Computed values

SnZnN2 (R3m, #160)
functional: MACE-MPA-0+D3(BJ) (machine-learned potential)
average volume per atom: 13.8 A^3/atom